- β-N4Si3 (space group P63/m), Au(Si) center, charge -2, spin 1/2, about C1 symmetry, nucleus: N with 3 Si at 1.72 to 1.75 Å, 4.65 Å from the atom with the most spin: r²SCAN on HSE06 geometries quadrupole coupling eQVzz/h of ¹⁴N -2.19 MHz, net spin on the atom (in its Voronoi cell) 0.024 electrons